- Si, interstitial iron next to a boron substitutional (Fe_{i}–B_{Si}), lowest-energy configuration for each charge state: HSE06 (remark: a charge isn't stable at this strain) (+1/0) transition level above the valence band maximum under -2% biaxial (001) in-plane strain, for the lowest-energy orientation -0.046 eV, (+1/0) transition level above the valence band maximum under +2% biaxial (001) in-plane strain, for the lowest-energy orientation -0.036 eV
- zinc-blende SiGe (space group F-43m), vacancy of Si next to interstitial H, an ordered alloy, in its lowest form at each charge: HSE06 (remark: it may have changed its form; a charge isn't stable at this strain; not checked against measurements) (+1/0) transition level above the valence band maximum under -2% biaxial (001) in-plane strain, for the lowest-energy orientation -0.030 eV